Computed values

Calculations on Hf2TiSi4SbSe in Amm2 with DFT (r2SCAN) yield a K0 of 117 GPa.
Calculations on the (10-1) surface of Ba2PdGa in P21/m with DFT (r2SCAN) yield a specific surface energy of 0.47 J/m2.